Computed values

cubic titanium trialuminide, molybdenum incorporated on the titanium sublattice (Mo_Ti), 1 out of 8 by WC → electronic density of states near the Fermi level (within about 0.4 eV) 0.596 states/eV per atom
Li₉Mg₂CoO₃ (P-3m1, #164) by PBEsol+SOC → electronic density of states near the Fermi level (within about 0.4 eV) 0.527 states/eV per atom, maximum atom-resolved spin moment 1.505 μB, maximum absolute site-resolved orbital moment m_orb 0.431 μB
MgAg₁₂Sn₃ (P4/mmm, #123), neutral magnesium on the silver site (Mg_Ag) (site 2 of 5), supercell of 32 atoms by r2SCAN meta-GGA → electronic density of states near the Fermi level (within about 0.4 eV) 0.287 states/eV per atom
Ti₃Si (Cmcm, #63) by DFT-LDA → electronic density of states near the Fermi level (within about 0.4 eV) 1.062 states/eV per atom
1T-zirconium ditelluride by SCAN → electronic density of states near the Fermi level (within about 0.4 eV) 0.272 states/eV per atom
Ta₂Pt₂Se₅Te₃ (P3m1, #156), neutral lithium in an interstitial position (Liᵢ), supercell of 36 atoms by optB86b-vdW → electronic density of states near the Fermi level (within about 0.4 eV) 0.410 states/eV per atom
BaPt₃ (C2/m, #12), calcium incorporated on the barium sublattice (Ca_Ba) (20-fold site), 1 out of 9 by r2SCAN meta-GGA → electronic density of states near the Fermi level (within about 0.4 eV) 0.543 states/eV per atom
Y3NiIn3Si2 (P31m) by DFT (PBEsol) → electronic density of states near the Fermi level (within about 0.4 eV) 0.471 states/eV per atom
VPt₄SSe₉ (P3m1, #156), tellurium incorporated on the selenium sublattice (Te_Se) (site 8 of 9), 1 out of 27 by r²SCAN+rVV10 (remark: doubtful: the cells may differ in a second way, such as a distortion that only some of them made, so their differences needn't come from the stated change) → electronic density of states near the Fermi level (within about 0.4 eV) 0.244 states/eV per atom, spin polarisation in the vicinity of the Fermi level 44.71 %, net spin magnetic moment per cell 4.018 μB, maximum atom-resolved spin moment 1.611 μB
ScTi₃ (P6₃/mmc, #194), lutetium incorporated on the scandium sublattice (Lu_Sc), 1 out of 6 by r²SCAN+SOC → electronic density of states near the Fermi level (within about 0.4 eV) 1.140 states/eV per atom
Ni₈Si₇Ge (R3, #146) by r2SCAN meta-GGA → electronic density of states near the Fermi level (within about 0.4 eV) 0.337 states/eV per atom, enthalpy of mixing ΔH_mix from the P213 end members NiSi and NiGe 9.318 meV per atom
CaMnIrGe₂ (I-4m2, #119) by HSE06 hybrid DFT → electronic density of states near the Fermi level (within about 0.4 eV) 0.339 states/eV per atom, spin polarisation in the vicinity of the Fermi level 17.40 %, maximum atom-resolved spin moment 4.010 μB
Mg₃PtGa₃Ge₂ (P-62m, #189) by vdW-DF-C09 → electronic density of states near the Fermi level (within about 0.4 eV) 0.213 states/eV per atom
BaPtBi (P-6m2, #187), cesium incorporated on the barium sublattice (Cs_Ba), 1 out of 8 by r²SCAN+SOC → electronic density of states near the Fermi level (within about 0.4 eV) 0.581 states/eV per atom
Ru₆Cu₂IrCo₆ (Cm, #8) by HSE06 hybrid DFT (remark: not the ground state) → electronic density of states near the Fermi level (within about 0.4 eV) 0.509 states/eV per atom, spin polarisation in the vicinity of the Fermi level -12.90 %, maximum atom-resolved spin moment 2.179 μB
AcMoGeO₆ (P312, #149), neutral hydrogen in an interstitial position (Hᵢ), supercell of 27 atoms by TM → electronic density of states near the Fermi level (within about 0.4 eV) 0.209 states/eV per atom, spin polarisation in the vicinity of the Fermi level 76.94 %, net spin magnetic moment per cell 4 μB, maximum atom-resolved spin moment 1.242 μB
Ni3Si (Pm-3m), Au substituting for Si, 25% Au by DFT-LDA → electronic density of states near the Fermi level (within about 0.4 eV) 1.135 states/eV per atom, spin polarisation in the vicinity of the Fermi level -4.53 %, net spin magnetic moment per cell 0.593 μB, maximum atom-resolved spin moment 0.051 μB
Ta₃Sn (Pm-3n, #223) by rev-vdW-DF2 → electronic density of states near the Fermi level (within about 0.4 eV) 1.003 states/eV per atom
BaMg₆Al₂ (P4/mmm, #123), gold incorporated on the magnesium sublattice (Au_Mg) (14-fold site), doped with 8.33% gold by r2SCAN meta-GGA → electronic density of states near the Fermi level (within about 0.4 eV) 0.420 states/eV per atom
RuCo₆ (R-3m, #166), iron incorporated on the cobalt sublattice (Fe_Co) (site 3 of 3), doped with 4.17% iron by SOGGA → electronic density of states near the Fermi level (within about 0.4 eV) 1.258 states/eV per atom, spin polarisation in the vicinity of the Fermi level -41.24 %, net spin magnetic moment per cell 37.14 μB, maximum atom-resolved spin moment 2.546 μB
ScIr₃B₂ (P6/mmm, #191), magnesium incorporated on the scandium sublattice (Mg_Sc), doped with 16.7% magnesium by HSE06 hybrid DFT (remark: doubtful: the cell's symmetry or starting geometry may have kept it from a lower structure) → electronic density of states near the Fermi level (within about 0.4 eV) 0.145 states/eV per atom
post-perovskite calcium ruthenium trioxide, indium incorporated on the ruthenium sublattice (In_Ru), 1 out of 6 by r2SCAN meta-GGA → electronic density of states near the Fermi level (within about 0.4 eV) 0.639 states/eV per atom
BaLaO (P4/nmm, #129) by r2SCAN meta-GGA (remark: doubtful: it relaxed to a cell whose proportions differ from the given one's by over 8%) → electronic density of states near the Fermi level (within about 0.4 eV) 1.088 states/eV per atom
Hf2MnIr (P4/mmm), Ni substituting for Ir, 1 in 8 by HSE06 hybrid DFT → electronic density of states near the Fermi level (within about 0.4 eV) 0.226 states/eV per atom
Sc₄As₃Se (Pm-3m, #221), chlorine incorporated on the selenium sublattice (Cl_Se), 1 out of 4 by r2SCAN meta-GGA → electronic density of states near the Fermi level (within about 0.4 eV) 0.271 states/eV per atom
TaW₃S₇Se (Cm, #8), bromine incorporated on the sulfur sublattice (Br_S) (site 2 of 7), 1 out of 14 by HSE06+D3(BJ) (remark: doubtful: the average over energy may be far from the value at the Fermi level itself, and can even change the other way) → electronic density of states near the Fermi level (within about 0.4 eV) 0.119 states/eV per atom
dizirconium carbide (P-3m1, #164), titanium incorporated on the zirconium sublattice (Ti_Zr), doped with 25% titanium by DFT-LDA → electronic density of states near the Fermi level (within about 0.4 eV) 0.853 states/eV per atom
NiAg₂Cu₅ (R3m, #160) by r²SCAN+rVV10 → electronic density of states near the Fermi level (within about 0.4 eV) 0.439 states/eV per atom, spin polarisation in the vicinity of the Fermi level -26.63 %, maximum atom-resolved spin moment 0.447 μB
Mg₂PdZn₅ (I4/mmm, #139), copper incorporated on the magnesium sublattice (Cu_Mg), 1 out of 8 by HSEsol (remark: doubtful: the k-mesh, or the interpolation on it, may be too coarse) → electronic density of states near the Fermi level (within about 0.4 eV) 0.221 states/eV per atom
NbRh₅Si (P4/mmm, #123), neutral rhodium on the silicon site (Rh_Si), supercell of 28 atoms by r²SCAN+SOC → electronic density of states near the Fermi level (within about 0.4 eV) 0.855 states/eV per atom
LaIr₂Ga₂ (I4/mmm, #139), lead incorporated on the gallium sublattice (Pb_Ga), 1 out of 10 by HSE06 hybrid DFT → electronic density of states near the Fermi level (within about 0.4 eV) 0.361 states/eV per atom
Ta₄MoSe₁₀ (Cm, #8), antimony incorporated on the tantalum sublattice (Sb_Ta) (site 3 of 4), 1 out of 12 by rVV10 → electronic density of states near the Fermi level (within about 0.4 eV) 0.528 states/eV per atom